CdZn2SeTe2 (space group P3m1) / GGA-PBEsol / Hill shear modulus: 19.82 GPa / Young's modulus (Voigt–Reuss–Hill average): 52.40 GPa / elastic modulus C11: 76.96 GPa / elastic modulus C12: 33.40 GPa / elastic modulus C13: 32.08 GPa
monoclinic AsCaH (space group P21/m) / PET-OMat-S (machine-learned potential) / Hill shear modulus: 21.89 GPa / Young's modulus (Voigt–Reuss–Hill average): 55.26 GPa / Poisson's ratio from the Hill-averaged bulk and shear moduli: 0.262 / longitudinal sound velocity vl (polycrystalline): 4.511 km/s / shear sound speed (polycrystalline): 2.561 km/s / ΘD (elastic): 316.3 K
orthorhombic AsBa4Br2Cl3 (space group Imm2) / PET-OMat-S (machine-learned potential) / Hill shear modulus: 8.88 GPa / Young's modulus (Voigt–Reuss–Hill average): 22.82 GPa / maximum phonon frequency at Γ (simulation cell): 157.8 1/cm / formation energy referenced to the Immm phases of Ba4AsBr5 and Ba4AsCl5: 6.774 meV/atom / Poisson's ratio from the Hill-averaged bulk and shear moduli: 0.286 / longitudinal sound velocity vl (polycrystalline): 2.816 km/s
monoclinic S4Sc4SeTe (space group C2/m) / PET-MAD-S 1.6 (machine-learned potential) / Hill shear modulus: 33.54 GPa / Young's modulus (Voigt–Reuss–Hill average): 83.05 GPa / Poisson's ratio from the Hill-averaged bulk and shear moduli: 0.238 / longitudinal sound velocity vl (polycrystalline): 5.251 km/s / shear sound speed (polycrystalline): 3.078 km/s / ΘD (elastic): 351.5 K
orthorhombic C5Si3Ti2 (space group Imm2) / r2SCAN meta-GGA / Hill shear modulus: 104.2 GPa / Young's modulus (Voigt–Reuss–Hill average): 265.9 GPa / Poisson's ratio from the Hill-averaged bulk and shear moduli: 0.276 / longitudinal sound velocity vl (polycrystalline): 9.816 km/s / shear sound speed (polycrystalline): 5.457 km/s
Ga3B2P5 (space group Imm2) / PET-MAD-S 1.6+D3(BJ) (machine-learned potential) / Hill shear modulus: 79.39 GPa / Young's modulus (Voigt–Reuss–Hill average): 192.0 GPa / Poisson's ratio from the Hill-averaged bulk and shear moduli: 0.209 / empirically estimated Vickers hardness: 11.99 GPa / longitudinal sound velocity vl (polycrystalline): 7.378 km/s / shear sound speed (polycrystalline): 4.473 km/s
monoclinic HgNa2SeSiTe3 (space group Cm) / GGA-PBEsol / Hill shear modulus: 7.85 GPa / Young's modulus (Voigt–Reuss–Hill average): 21.13 GPa / maximum phonon frequency at Γ (simulation cell): 407.5 1/cm / Poisson's ratio from the Hill-averaged bulk and shear moduli: 0.345 / longitudinal sound velocity vl (polycrystalline): 2.551 km/s / shear sound speed (polycrystalline): 1.240 km/s
PtCu3 (space group Cmmm) / PET-OMAD-S (machine-learned potential) / Hill shear modulus: 60.33 GPa / Young's modulus (Voigt–Reuss–Hill average): 162.9 GPa / Poisson's ratio from the Hill-averaged bulk and shear moduli: 0.351 / longitudinal sound velocity vl (polycrystalline): 4.511 km/s / shear sound speed (polycrystalline): 2.164 km/s / ΘD (elastic): 312.7 K
tetragonal Al2Pd2TaV (space group P-4m2) / MACE-MPA-0 (machine-learned potential) / Hill shear modulus: 26.48 GPa / Young's modulus (Voigt–Reuss–Hill average): 73.81 GPa / elastic modulus C11: 157.1 GPa / elastic modulus C12: 91.31 GPa / elastic modulus C13: 96.07 GPa / elastic modulus C33: 157.7 GPa
Rb2CdZnAs2 (space group P-6m2) / BEEF-vdW / Hill shear modulus: 15.67 GPa / Young's modulus (Voigt–Reuss–Hill average): 38.72 GPa / elastic modulus C11: 63.55 GPa / elastic modulus C12: 24.78 GPa / elastic modulus C13: 7.07 GPa / elastic modulus C33: 33.14 GPa
rhombohedral HI2La (space group R3m) / optB88-vdW / Hill shear modulus: 14.27 GPa / Young's modulus (Voigt–Reuss–Hill average): 35.64 GPa / elastic modulus C11: 71.97 GPa / elastic modulus C12: 18.29 GPa / elastic modulus C13: 7.51 GPa / elastic modulus C33: 28.16 GPa
rhombohedral AuC4K3N4 (space group R3c) / GGA-PBEsol / Hill shear modulus: 5.19 GPa / Young's modulus (Voigt–Reuss–Hill average): 13.99 GPa / elastic modulus C11: 21.00 GPa / elastic modulus C12: 10.34 GPa / elastic modulus C13: 12.15 GPa
rhombohedral scandium sesquiselenide (space group R-3c) / PET-OMAD-S (machine-learned potential) / Hill shear modulus: 30.36 GPa / Young's modulus (Voigt–Reuss–Hill average): 79.12 GPa / elastic modulus C11: 98.66 GPa / elastic modulus C12: 46.56 GPa / elastic modulus C13: 51.27 GPa / elastic modulus C33: 107.9 GPa
orthorhombic BaMg2S3 (space group Immm) / SevenNet-l3i5 (machine-learned potential) / Hill shear modulus: 28.96 GPa / Young's modulus (Voigt–Reuss–Hill average): 73.46 GPa / Poisson's ratio from the Hill-averaged bulk and shear moduli: 0.268 / longitudinal sound velocity vl (polycrystalline): 5.238 km/s / shear sound speed (polycrystalline): 2.947 km/s / ΘD (elastic): 341.2 K
cubic BaO6PdSrZr (space group F-43m) / HSE06 hybrid DFT / Hill shear modulus: 101.6 GPa / Young's modulus (Voigt–Reuss–Hill average): 255.2 GPa / maximum phonon frequency at Γ (simulation cell): 804.8 1/cm / Poisson's ratio from the Hill-averaged bulk and shear moduli: 0.256 / longitudinal sound velocity vl (polycrystalline): 6.888 km/s / shear sound speed (polycrystalline): 3.948 km/s
tetragonal Au8NiPt (space group P4/m) / MACE-MPA-0 (machine-learned potential) / Hill shear modulus: 28.27 GPa / Young's modulus (Voigt–Reuss–Hill average): 79.78 GPa / maximum phonon frequency at Γ (simulation cell): 143.8 1/cm / formation energy referenced to the I4/m phases of PtAu4 and NiAu4: 0.317 meV/atom / Poisson's ratio from the Hill-averaged bulk and shear moduli: 0.411 / longitudinal sound velocity vl (polycrystalline): 3.241 km/s